Calculated properties

transition-state theory on ωB97M-V//r2SCAN+rVV10 predicts that the reaction N-AlEt2* + N2H4 → N-AlEt(NHNH2)* + C2H6 (co-reactant's ligand exchange; following N-H* + AlEt3 → N-AlEt2* + C2H6; the grafted Al is bonded to one N and one NH2 of the surface) on AlN(10-10) with full NH2 coverage of the surface Al sites and full H coverage of the surface N sites (one per site) (in-plane supercell area 0.93 nm²) (remark: r2SCAN+rVV10 missed its lab check on barriers) has a log10 k_ads→TS (k in s⁻¹) at 100 °C of -8.4, a log10 k_ads→TS (k in s⁻¹) at 200 °C of -4.0, a log10 k_ads→TS (k in s⁻¹) at 300 °C of -1.1 and a log10 k_ads→TS (k in s⁻¹) at 400 °C of 0.9.
transition-state theory on rev-vdW-DF2//r2SCAN+rVV10 predicts that the reaction O-MoCl4* + iPrOH → O-MoCl3(OiPr)* + HCl (co-reactant's ligand exchange; following O-H* + MoCl5 → O-MoCl4* + HCl; the grafted Mo is bonded to one O of the surface) on low-cristobalite SiO2(101) with 4.9 single silanol groups per square nanometre (in-plane supercell area 1.63 nm²) (remark: r2SCAN+rVV10 missed its lab check on barriers; the products lie above the transition state) has a log10 k_ads→TS (k in s⁻¹) at 100 °C of 3.9, a log10 k_ads→TS (k in s⁻¹) at 200 °C of 5.6, a log10 k_ads→TS (k in s⁻¹) at 300 °C of 6.8 and a log10 k_ads→TS (k in s⁻¹) at 400 °C of 7.6.
transition-state theory on HSE06-D3(BJ)//r2SCAN+rVV10 predicts that the reaction AlCl3(g) → AlCl2* + Cl* (dissociative adsorption) at two neighbouring atoms of a step's edge (bare C and bare C) on otherwise H-covered 4H-SiC(0001) with bilayer steps (2.62 nm² cell) (remark: r2SCAN+rVV10 missed its lab check on barriers; a higher saddle may lie on the way; a spin crossing wasn't calculated; the saddle covers only a later part of the step) has a decadic logarithm of the kinetic constant in 1/s from the starting configuration of the reaction path at 1100 °C of 11.6, a decadic logarithm of the kinetic constant in 1/s from the starting configuration of the reaction path at 1350 °C of 11.8 and a decadic logarithm of the kinetic constant in 1/s from the starting configuration of the reaction path at 1600 °C of 11.9.
transition-state theory on rev-vdW-DF2//r2SCAN+rVV10 gives the reaction N-H* + N-Hf(NEtMe)3* → (N)2Hf(NEtMe)2* + HNEtMe (later ligand exchange; following N-H* + Hf(NEtMe)4 → N-Hf(NEtMe)3* + HNEtMe; the grafted Hf is bonded to one NH and one NH2 of the surface) on β-Si3N4(0001), surface coverage 6.0 NH2 nm⁻² and 6.0 NH nm⁻² (in-plane supercell area 1.50 nm²) (remark: r2SCAN+rVV10 missed its lab check on barriers) a base-10 logarithm of the barrier-crossing rate constant in s⁻¹ at 100 °C of 5.8, a base-10 logarithm of the barrier-crossing rate constant in s⁻¹ at 200 °C of 7.3, a base-10 logarithm of the barrier-crossing rate constant in s⁻¹ at 300 °C of 8.3 and a base-10 logarithm of the barrier-crossing rate constant in s⁻¹ at 400 °C of 9.0.
transition-state theory on HSE06-D3(BJ)//r2SCAN+rVV10 with a ωB97M-V cluster correction predicts that the reaction GeH3* + H* → GeH2* + H2(g) (elimination from an adsorbed fragment; the group's H leaves with the other site's H) at the two atoms of one dimer (Ge-GeH3 and Ge-H) on otherwise H-passivated Ge(001)-2×1 surface (in-plane supercell area 2.56 nm²) (remark: not checked against measurements; a lower path may exist; may be too high, as the path was followed without spin) has a base-10 logarithm of the barrier-crossing rate constant in s⁻¹ at 300 °C of -5.4, a base-10 logarithm of the barrier-crossing rate constant in s⁻¹ at 400 °C of -2.5 and a base-10 logarithm of the barrier-crossing rate constant in s⁻¹ at 500 °C of -0.3.
transition-state theory on rev-vdW-DF2//r2SCAN+rVV10 predicts that the reaction H* + H* → H2(g) (recombinative desorption) at the two atoms of one dimer (Ge-H and Ge-H) on Si0.5Ge0.5(001)-(2×1) at the Si in-plane lattice parameter (ε = −2.0%), otherwise clean (in-plane supercell area 2.36 nm²) (remark: r2SCAN+rVV10 missed its lab check on barriers; a higher saddle may lie on the way; one random arrangement of the alloy; other bonds change too; the surface rearranged as it relaxed) has a base-10 logarithm of the barrier-crossing rate constant in s⁻¹ at 400 °C of 1.2, a base-10 logarithm of the barrier-crossing rate constant in s⁻¹ at 600 °C of 4.1, a base-10 logarithm of the barrier-crossing rate constant in s⁻¹ at 800 °C of 5.9 and a base-10 logarithm of the barrier-crossing rate constant in s⁻¹ at 1000 °C of 7.1.
transition-state theory on r2SCAN+rVV10 gives the reaction H2O(g) → OH* + H* (dissociative adsorption; OH goes to the Si adatom and H to the Si rest atom) at an adatom and the nearest rest atom (bare Si and bare Si) on clean Si(111)-2×2 with adatoms (A_cell = 1.54 nm²) (remark: this method missed its lab check on barriers) a log10 surface reaction rate constant (s⁻¹, from the adsorbed state, 800 °C) of 11.1.
transition-state theory on rev-vdW-DF2//r2SCAN+rVV10 gives the etch step *Al + *OH + HF(g) + NH3(g) → *Al-F + H2O(g) + NH3(g) (HF turning OH into H2O, with NH3 as the proton's relay) on surface-hydroxylated α-Al2O3(0001) with 15.3 OH_br per nm² (1.37 nm² slab cell) (remark: not checked against measurements; a lower path may exist; a surface atom is also pulled from its site; the products lie above the transition state) a log10 k_ads→TS (s⁻¹) at 25 °C, adsorbed state as reactant of -16.3, a log10 k_ads→TS (s⁻¹) at 250 °C, adsorbed state as reactant of -4.4 and a log10 k_ads→TS (s⁻¹) at 600 °C, adsorbed state as reactant of 1.9.